According to PBEsol ΔSCF on r2SCAN+rVV10 geometries, a surface Hf atom (bonded to 6 O, and to N of the adsorbate; 1.9 Å below the adsorbate-free surface's top heavy atom) beside the adsorbed product of the step O-H* + Zr(NMe2)4 → O-Zr(NMe2)3* + HNMe2 on hydroxylated m-HfO2(-111) termination (per nm²: 2.3 terminal OH, 2.3 μ-OH, 2.3 H2O) (coverage 0.76 per nm²) (remark: its lab check passed, but had no case like this; the product may have lower forms; less sure for a transition metal in a compound) has a XPS chemical shift of Hf 4f7/2 from the substrate component of 0.24 eV.